Within r²SCAN with HSE06's shift, a-Si0.39Ti0.31Nb0.3O2.15 (remark: a learned potential made the glass) is found to have a calculated Tauc gap of 4.44 eV and an optical constant n at 633 nm of 1.897. a-Ge–Se (50 at.% Ge and 50 at.% Se) was studied in r2SCAN (remark: a learned potential made the glass), where its εs equals 20.0. Within r²SCAN with HSE06's shift, amorphous B56Al44 oxynitride with 19% N (remark: a learned potential made the glass) is found to have a calculated Tauc gap of 5.61 eV and an optical constant n at 633 nm of 1.664. a-As0.18Sb0.27Te0.55 was studied in r²SCAN with HSE06's shift (remark: a learned potential made the glass; this method failed a lab check: Tauc gap, between like materials), where its calculated Tauc gap equals 0.676 eV. amorphous Ge17Bi16Si15Te52 oxide was studied in r²SCAN with HSE06's shift (remark: a learned potential made the glass), where its calculated Tauc gap equals 3.76 eV and its optical constant n at 633 nm equals 2.054. Within r²SCAN with HSE06's shift, amorphous Ge37Si28Sb5Se30 (remark: a learned potential made the glass) is found to have an optical constant n at 1550 nm of 3.921. Within r²SCAN+rVV10, a-Ag0.05Sb0.19Te0.46Se0.3 (remark: a learned potential made the glass) is found to have a ρ of 5.691 g cm⁻³, an E-modulus of 22.1 GPa, an average atomic coordination of 2.63, a mean bond distance of 2.752 Å and a formation energy relative to the pure elements of -0.00490 eV atom⁻¹. Within r²SCAN with HSE06's shift, amorphous Si70Al15Sr15 oxide (remark: a learned potential made the glass) is found to have a calculated Tauc gap of 6.83 eV and an optical constant n at 633 nm of 1.531. a-Ge0.23Sb0.29Se0.24S0.24 was studied in r²SCAN+rVV10 (remark: a learned potential made the glass), where its ρ equals 4.591 g cm⁻³, its E-modulus equals 23.3 GPa, its average atomic coordination equals 2.80, its mean bond distance equals 2.524 Å and its formation energy relative to the pure elements equals -0.125 eV atom⁻¹. Fe0.52Ni0.24Co0.12B0.12 metallic glass was studied in r2SCAN (remark: a learned potential made the glass), where its ρ equals 7.899 g cm⁻³, its average atomic coordination equals 12.3, its mean bond distance equals 2.486 Å and its formation energy relative to the pure elements equals 0.0321 eV atom⁻¹. a-Ge0.11As0.22Te0.25Se0.42 was studied in r²SCAN with HSE06's shift (remark: a learned potential made the glass; this method failed a lab check: Tauc gap, between like materials), where its calculated Tauc gap equals 1.24 eV. Within r²SCAN+rVV10, a-Ta0.54Al0.22Hf0.13Mg0.11O2.05 (remark: a learned potential made the glass) is found to have a ρ of 6.730 g cm⁻³, an E-modulus of 95.4 GPa, a mean number of nearest neighbours around a cation of 5.37, a mean bond distance of 1.958 Å and a formation energy relative to the pure elements of -3.14 eV atom⁻¹. amorphous La57Zr43 oxide was studied in r2SCAN (remark: a learned potential made the glass), where its εs equals 24.5. Within r²SCAN with HSE06's shift, a-Ta0.71Zr0.18Al0.06Si0.05O2.325 (remark: a learned potential made the glass) is found to have a calculated Tauc gap of 4.72 eV and an optical constant n at 633 nm of 2.054. a-Ge0.48Si0.16S0.36 was studied in r²SCAN+rVV10 (remark: a learned potential made the glass), where its ρ equals 3.585 g cm⁻³, its E-modulus equals 49.9 GPa, its average atomic coordination equals 3.27, its mean bond distance equals 2.351 Å and its formation energy relative to the pure elements equals -0.154 eV atom⁻¹. Within r²SCAN with HSE06's shift, amorphous Si71Ge21Al8 oxide (remark: a learned potential made the glass) is found to have a calculated Tauc gap of 5.46 eV and an optical constant n at 633 nm of 1.495. Within r²SCAN with HSE06's shift, a-Si0.67B0.28Ba0.05O1.81 (remark: a learned potential made the glass) is found to have a calculated Tauc gap of 7.03 eV and an optical constant n at 633 nm of 1.477. Within r²SCAN+rVV10, a-Ti0.61Si0.39O2 (remark: a learned potential made the glass) is found to have a ρ of 3.103 g cm⁻³, an E-modulus of 76.1 GPa, a mean number of nearest neighbours around a cation of 4.71, a mean bond distance of 1.798 Å and a formation energy relative to the pure elements of -3.13 eV atom⁻¹. amorphous As35Se37.7Te27.3 was studied in a learned potential, where its ρ equals 4.754 g cm⁻³, its number density (ρN) equals 31.52 atoms/nm³ and its average coordination number Z equals 2.396. a-Hf0.73Nb0.17La0.1O2.035 was studied in r2SCAN (remark: a learned potential made the glass), where its εs equals 20.8. Within r²SCAN with HSE06's shift, amorphous Zn62Sn33W5 oxide (remark: a learned potential made the glass) is found to have an optical constant n at 633 nm of 2.064. a-Al0.62Zn0.2Si0.18O1.49 was studied in r²SCAN+rVV10 (remark: a learned potential made the glass), where its ρ equals 3.403 g cm⁻³, its E-modulus equals 125 GPa, its mean number of nearest neighbours around a cation equals 4.35, its mean bond distance equals 1.808 Å and its formation energy relative to the pure elements equals -2.89 eV atom⁻¹. Within r2SCAN, a-Ti0.36Al0.34Hf0.3O1.83 (remark: a learned potential made the glass) is found to have an εs of 17.1. amorphous GeAsSeS (atomic ratio Ge:As:Se:S = 31:22:21:26) was studied in r²SCAN+rVV10 (remark: a learned potential made the glass), where its ρ equals 4.037 g cm⁻³, its E-modulus equals 26.4 GPa, its average atomic coordination equals 2.82, its mean bond distance equals 2.375 Å and its formation energy relative to the pure elements equals -0.126 eV atom⁻¹. Within r²SCAN+rVV10, a-Ta0.45Sc0.31Zr0.24O2.07 (remark: a learned potential made the glass) is found to have a ρ of 6.454 g cm⁻³, an E-modulus of 116 GPa, a mean number of nearest neighbours around a cation of 6.11, a mean bond distance of 2.066 Å and a formation energy relative to the pure elements of -3.40 eV atom⁻¹. Within r2SCAN, amorphous Zr64Hf16Al12Si8 oxynitride with 29% N (remark: a learned potential made the glass) is found to have an εs of 23.4. a-Si0.84Al0.1B0.06O1.92 was studied in r2SCAN (remark: a learned potential made the glass), where its εs equals 3.98. a-Ge0.08As0.5Se0.42 was studied in r²SCAN with HSE06's shift (remark: a learned potential made the glass), where its optical constant n at 1550 nm equals 3.035. Within r2SCAN, amorphous hafnium barium oxynitride (Ba/(Hf+Ba) = 0.32, N/(N+O) = 0.46) (remark: a learned potential made the glass) is found to have an εs of 19.4. a-Zr0.64Hf0.16Y0.15Ti0.05O1.925 was studied in r2SCAN (remark: a learned potential made the glass), where its εs equals 22.2. Within r²SCAN+rVV10, a-Ge0.24As0.14Se0.62 (remark: a learned potential made the glass) is found to have a ρ of 4.290 g cm⁻³, an E-modulus of 15.9 GPa, an average atomic coordination of 2.62, a mean bond distance of 2.398 Å and a formation energy relative to the pure elements of -0.151 eV atom⁻¹. Within r2SCAN, a-Ge0.37As0.28Sb0.05Se0.3 (remark: a learned potential made the glass) is found to have an εs of 21.3.